Calculated properties

Q: What does r²SCAN+rVV10 give for a self-localized hole in Ag2CdSnSe2S2 [Fmm2] (remark: no self-trapped carrier was found)?
A: The energy gain upon self-trapping is 0.00 eV.

Q: What does r2SCAN give for the (100) surface of Hf2ZrN [Cmmm] (ending in Hf2ZrN over Hf2ZrN)?
A: The specific surface energy is 1.9 J/m2.

Q: What does r²SCAN with HSE06 band edges give for a Co substitutional on Ga in ordered Ga0.75Al0.25N [Pm] (site 1b at 0.0 0.5 0.5)?
A: The (2+/+) charge transition level above the VBM is 0.54 eV, the (2+/+) charge transition level below the CBM is 3.18 eV, the (+/0) charge transition level above the VBM is 0.86 eV, the donor ionization energy (+/0) is 2.86 eV, the acceptor ionization energy (0/-) is 2.06 eV and the (0/-) charge transition level below the CBM is 1.66 eV.

Task: estimate the r2SCAN result for K migration by the interstitial mechanism in Al2O3 (corundum, charge +1) (remark: this method missed its lab check).
Answer: activation energy for migration in the (0 0 1) plane 2.80 eV

Q: What does r²SCAN+rVV10 with HSE06 band edges give for a Br substitutional on Se in K3NbSe4 [Pnma] (site 8d at 0.17 0.57 0.95) (remark: further charges may be stable)?
A: The (+/0) charge transition level above the VBM is 1.75 eV and the donor ionization energy (+/0) is 0.91 eV.

Task: estimate the HSE06 result for the (10-11) surface of SnGeTe2 [R-3m] (ending in half a plane of Ge over Te, from the bulk band edges).
Answer: CBM depth below vacuum 3.9 eV

Task: estimate the r²SCAN+rVV10 result for ordered Mg0.5Zn0.5Se(10-10) surface [P3m1] (MgSe termination above ZnSe, from the bulk band edges).
Answer: IP 5.9 eV

Task: estimate the r²SCAN+rVV10 result for a dilute In impurity in MoTe2 [P21/m] (remark: it replaces Te).
Answer: enthalpy of solution at saturation 1.37 eV and volume change 2.5 Å³ per solute atom

Q: What does r²SCAN+rVV10 give for cubic CsGeBr3(221) surface (CsBr termination above GeBr2, from the bulk band edges)?
A: The CBM depth below vacuum is 3.3 eV.

Task: estimate the r2SCAN result for lambda-MoFe2(10-11) surface (a half-occupied layer of Fe termination above 2 Fe).
Answer: specific surface energy 2.7 J/m2

Q: What does HSE06 give for a H substitutional on C in B4C [Cm] (site 2a at 0.57 0 0.92)?
A: The zero-phonon line for electron capture in charge state 0 is 2.79 eV, the dFC (electron capture, initial charge state 0) is 0.60 eV, the average phonon energy for electron capture in charge state 0 is 86 meV, the S (Huang–Rhys, lower bound) for e⁻ capture at q = 0 is 7.0, the classical ΔEb for nonradiative electron capture at charge 0 is 1.99 eV and the PL peak position for radiative electron capture by the 0 charge state is 2.19 eV.

Task: estimate the r²SCAN with HSE06 band edges result for an O self-interstitial in La6MoO12 [R-3].
Answer: ZPL energy for hole capture by the -1 charge state 2.16 eV and reorganisation energy λ for hole capture by a centre of charge -1 2.08 eV

Task: estimate the r2SCAN result for the (103) surface of NdRu2Ge2 [I4/mmm] (ending in Ru over Ge).
Answer: work function φ 4.1 eV

Q: What does r2SCAN give for a neutral vacant Zr site in ordered Zr0.75Ti0.25N [R-3m] (site 3a at 0 0 0, Zr-rich)?
A: The energy of formation is 2.4 eV.

Task: estimate the r²SCAN with HSE06 band edges result for Mg on Mo's site in Sr2MgMoO6 [I4/m] (in the growth that favours it most) (remark: further charges may be stable).
Answer: defect formation energy at the valence band maximum (q = -1) 6.46 eV, defect formation energy at the valence band maximum (q = -2) 8.07 eV, defect formation energy at the valence band maximum (q = -3) 9.81 eV and defect formation energy at the valence band maximum (q = -4) 11.96 eV

Task: estimate the HSE06 result for SnGe2F8 [C2/m].
Answer: theoretical band gap energy Eg of the free-standing monolayer 4.90 eV